At the HSE06+D3(BJ) level, Pt-site Au in 1T-PtSe2 (1/9 substitution) (remark: doubtful: it includes the strain energy of another functional's geometry) shows an energy of substitution of 2.00 eV.